We ran r2SCAN+rVV10 on the reaction Hf(NMe2)4 → C8H23HfN4* + H* (by C-H scission; Hf(NMe2)4 = tetrakis(dimethylamido)hafnium) at a full inhibitor layer of hexafluoroacetylacetone (enol) (bound by Hhfac → C5HO2F6* + ½ H2; 2.5 per nm²), less one molecule per cell, on pristine Ru(0001) (1.57 nm² periodic slab model) and found that its Bader partial charge on the reacting Ru atom in the transition-state structure is 0.04 e, its Bader partial charge on the reacting C atom in the transition-state structure is 0.49 e and its Bader partial charge on the reacting H atom in the transition-state structure is -0.15 e.